According to HSE06 ΔSCF on r²SCAN geometries, an In atom (with a share of the trapped electrons; neighbours O at 2.10, 2.23, 2.36 and 2.37 Å; nearest metal Zn at 2.81 Å; 5.36 Å from the defect) at interstitial H (charge -1; as a hydroxyl; nearest metals Ga at 2.5 Å, Ga at 2.6 Å, Zn at 2.7 Å, Zn at 2.7 Å and Zn at 3.0 Å) in amorphous In-Ga-Zn oxide (In:Ga:Zn = 2:1:2) (remark: not checked against measurements; a learned potential made the glass; it may ionize in a larger cell; metals trap two of the electrons, and in HSE06 such forms are almost never as stable as charge +1; includes a lasting rearrangement of the glass; without the cell's charged background, about 0.2 eV higher per unit of positive charge) has a core-electron binding energy shift ΔCEBE of In 3d from the In mean in the defect-free film of -0.71 eV.

At the HSE06 ΔSCF on r²SCAN geometries level, an In atom (with a share of the trapped electrons; neighbours O at 2.16, 2.19, 2.35 and 2.44 Å; nearest metal In at 2.97 Å; 4.5 Å from the defect) at interstitial H (charge -1; as a hydroxyl; nearest metals Zn at 2.5 Å, In at 2.7 Å, Zn at 2.7 Å, Ga at 3.0 Å and Zn at 3.2 Å) in amorphous InGaZnO4 of low density (5.24 g/cm³) (remark: not checked against measurements; a learned potential made the glass; metals trap two of the electrons, and in HSE06 such forms are almost never as stable as charge +1; includes a lasting rearrangement of the glass; without the cell's charged background, about 0.2 eV higher per unit of positive charge) shows a core-electron binding energy shift ΔCEBE of In 3d from the In mean in the defect-free film of -0.68 eV.

At the LAK ΔSCF on r²SCAN geometries level, an In atom (neighbours O at 2.05, 2.14 and 2.15 Å; H at 1.80 and 2.18 Å; nearest metal Zn at 3.25 Å; 1.8 Å from the defect) at an O vacancy holding two H (charge 0; as two H on metals; the missing O was bonded to 2 In and 1 Ga; nearest metals In at 1.8 Å, Ga at 2.1 Å, In at 2.4 Å, Ga at 3.1 Å and Zn at 3.4 Å) in non-crystalline In–Ga–Zn oxide with [In]:[Ga]:[Zn] = 3:1:2 (remark: not checked against measurements; a learned potential made the glass; includes a lasting rearrangement of the glass) shows a core-electron binding energy shift ΔCEBE of In 3d from the In mean in the defect-free film of 0.11 eV.

At the HSE06 ΔSCF on r²SCAN geometries level, an In atom (with a share of the trapped electrons; neighbours O at 2.10, 2.21 and 2.23 Å; nearest metal Zn at 2.60 Å; 4.26 Å from the defect) at interstitial H (charge -1; as a hydroxyl; nearest metals Zn at 2.3 Å, Zn at 2.3 Å, Zn at 2.6 Å, Zn at 2.7 Å and Zn at 2.9 Å) in amorphous In-Zn-O with In:Zn = 1:5 (remark: not checked against measurements; a learned potential made the glass; it may ionize in a larger cell; metals trap two of the electrons, and in HSE06 such forms are almost never as stable as charge +1; without the cell's charged background, about 0.2 eV higher per unit of positive charge) shows a core-electron binding energy shift ΔCEBE of In 3d from the In mean in the defect-free film of -0.87 eV.

At the HSE06 ΔSCF on r²SCAN geometries level, an In atom (with a share of the trapped electrons; neighbours O at 2.09, 2.18, 2.23 and 2.49 Å; nearest metal Zn at 3.06 Å; 1.69 Å from the defect) at an O vacancy (charge 0; the missing O was bonded to 3 In and 1 Zn; nearest metals In at 1.7 Å, In at 2.1 Å, Zn at 2.3 Å, In at 2.4 Å and Zn at 3.3 Å) in amorphous In-Ga-Zn oxide (In:Ga:Zn = 4:1:1) (remark: not checked against measurements; a learned potential made the glass; it may ionize in a larger cell) shows a core-electron binding energy shift ΔCEBE of In 3d from the In mean in the defect-free film of -0.61 eV.

According to r²SCAN ΔSCF, a metal with a share of the trapped electrons at interstitial H (charge -1; with two electrons trapped on metals) in non-crystalline In–Ga–Zn oxide with [In]:[Ga]:[Zn] = 5:1:6 (remark: not checked against measurements; a learned potential made the glass; without the cell's charged background, about 0.2 eV higher per unit of positive charge; most sites may ionize in a larger cell; some sites aren't minima in HSE06; most sites include a lasting rearrangement of the glass; most sites are probably less stable than at charge +1) has a mean In 3d core-level binding-energy shift over 17 In sites (relative to the In mean in the defect-free film) of -0.36 eV, a minimum In 3d core-level shift (CLS) across 17 In sites, referenced to the mean In binding energy in the defect-free film of -0.64 eV, an In 3d BE shift vs. the defect-free film's In mean (highest of 17 sites occupied by In) of -0.11 eV, a mean In 3d binding energy of the 9 sites bound to 3 O minus that of all In atoms in the defect-free film of -0.38 eV, a mean In 3d binding energy of the 8 sites bound to 4 O minus that of all In atoms in the defect-free film of -0.34 eV and a mean Zn 2p core-level binding-energy shift over 7 Zn sites (relative to the Zn mean in the defect-free film) of -0.07 eV.

According to r²SCAN ΔSCF, an In atom (neighbours O at 2.08, 2.13, 2.15, 2.18 and 2.20 Å; nearest metal In at 3.25 Å; 2.57 Å from the defect) at interstitial H (charge +1; as a hydroxyl; nearest metals In at 2.6 Å, In at 2.6 Å, In at 2.7 Å, In at 3.1 Å and In at 3.3 Å) in amorphous-phase In2O3 (remark: not checked against measurements; a learned potential made the glass; without the cell's charged background, about 0.2 eV higher per unit of positive charge) has a core-electron binding energy shift ΔCEBE of In 3d from the In mean in the defect-free film of 0.11 eV.

At the r²SCAN ΔSCF level, an In atom (neighbours O at 2.10, 2.16, 2.16, 2.27 and 2.36 Å; H at 1.84 Å; nearest metal Ga at 2.85 Å; 1.84 Å from the defect) at an O vacancy holding two H (charge 0; as two H on metals; the missing O was bonded to 3 In and 1 Zn; nearest metals Zn at 2.1 Å, In at 2.2 Å, In at 2.3 Å, In at 2.5 Å and Zn at 3.1 Å) in amorphous In-Ga-Zn oxide (In:Ga:Zn = 4:2:3) (remark: not checked against measurements; a learned potential made the glass) shows a core-electron binding energy shift ΔCEBE of In 3d from the In mean in the defect-free film of 0.13 eV.

According to r²SCAN ΔSCF, an In atom (with a share of the trapped electrons; neighbours O at 2.13, 2.25, 2.43 and 2.45 Å; nearest metal Zn at 2.62 Å; 3.02 Å from the defect) at interstitial H (charge -1; as a hydroxyl; nearest metals Ga at 2.4 Å, Zn at 2.5 Å, Zn at 2.5 Å, Ga at 2.8 Å and In at 3.0 Å) in non-crystalline In–Ga–Zn oxide with [In]:[Ga]:[Zn] = 1:4:1 (remark: not checked against measurements; a learned potential made the glass; it may ionize in a larger cell; metals trap two of the electrons, and in HSE06 such forms are almost never as stable as charge +1; without the cell's charged background, about 0.2 eV higher per unit of positive charge) has a core-electron binding energy shift ΔCEBE of In 3d from the In mean in the defect-free film of -0.88 eV.

At the PBEsol ΔSCF on r²SCAN geometries level, a Si-for-Ga substitution in CuAu-I ordered InGaAs2 [P-4m2, tetragonal] (In and Ga in alternate (001) planes (the real alloy is mostly random), charge +1, atom: In with 4 As at 2.62 to 2.66 Å, 4.2 Å from the defect) (remark: such values missed their lab check, which had only other elements; one k-point can split like atoms by about 0.3 eV) shows an In 3d core-level shift relative to the perfect crystal of 0.24 eV.

At the r²SCAN ΔSCF level, an In atom (with a share of the trapped electrons; neighbours O at 2.07, 2.10 and 2.11 Å; nearest metal In at 2.86 Å; 4.0 Å from the defect) at an O vacancy holding one H (charge -1; as H on metal; the missing O was bonded to 1 In and 2 Ga; nearest metals Ga at 1.9 Å, In at 2.0 Å, Ga at 2.7 Å, Zn at 3.1 Å and Zn at 3.3 Å) in non-crystalline In–Ga–Zn oxide with [In]:[Ga]:[Zn] = 2:1:1 (remark: not checked against measurements; a learned potential made the glass; it may ionize in a larger cell; metals trap two of the electrons, and in HSE06 such forms are almost never as stable as charge +1; without the cell's charged background, about 0.2 eV higher per unit of positive charge) shows a core-electron binding energy shift ΔCEBE of In 3d from the In mean in the defect-free film of -0.53 eV.

According to r²SCAN ΔSCF, an In atom (neighbours O at 2.17, 2.20, 2.23, 2.27, 2.30 and 2.39 Å; H at 1.97 Å; nearest metal In at 3.28 Å; 1.97 Å from the defect) at an O vacancy holding two H (charge 0; as two H on metals; the missing O was bonded to 3 In; nearest metals In at 1.9 Å, In at 2.1 Å, In at 2.1 Å, In at 3.7 Å and In at 3.7 Å) in amorphous In-Ga-O with In:Ga = 3:1 (remark: not checked against measurements; a learned potential made the glass) has a core-electron binding energy shift ΔCEBE of In 3d from the In mean in the defect-free film of 0.17 eV.

According to r²SCAN ΔSCF, a metal with a share of the trapped electrons at interstitial H (charge -1; with two electrons trapped on metals) in non-crystalline In–Ga–Zn oxide with [In]:[Ga]:[Zn] = 3:2:1 (remark: not checked against measurements; a learned potential made the glass; without the cell's charged background, about 0.2 eV higher per unit of positive charge; some sites may ionize in a larger cell; most sites include a lasting rearrangement of the glass; most sites are probably less stable than at charge +1) has a mean In 3d core-level binding-energy shift over 15 In sites (relative to the In mean in the defect-free film) of -0.33 eV, a minimum In 3d core-level shift (CLS) across 15 In sites, referenced to the mean In binding energy in the defect-free film of -0.84 eV, an In 3d BE shift vs. the defect-free film's In mean (highest of 15 sites occupied by In) of -0.02 eV, a mean In 3d binding energy of the 8 sites bound to 4 O minus that of all In atoms in the defect-free film of -0.39 eV and a mean In 3d binding energy of the 4 sites bound to 5 O minus that of all In atoms in the defect-free film of -0.31 eV.

At the HSE06 ΔSCF on r²SCAN geometries level, an In atom (with a share of the trapped electrons; neighbours O at 2.13, 2.14 and 2.25 Å; nearest metal In at 2.82 Å; 4.56 Å from the defect) at interstitial H (charge -1; as a hydroxyl; nearest metals Zn at 2.4 Å, Ga at 2.5 Å, In at 2.7 Å, In at 2.7 Å and In at 2.7 Å) in amorphous In-Ga-Zn oxide (In:Ga:Zn = 2:1:3) (remark: not checked against measurements; a learned potential made the glass; metals trap two of the electrons, and in HSE06 such forms are almost never as stable as charge +1; includes a lasting rearrangement of the glass; without the cell's charged background, about 0.2 eV higher per unit of positive charge) shows a core-electron binding energy shift ΔCEBE of In 3d from the In mean in the defect-free film of 0.18 eV.